First-principles data

Task: estimate the r²SCAN result for cubic titanium copper aluminum nitride Ti3CuAl2N in Fd-3m.
Answer: formation energy per atom -0.92 eV/atom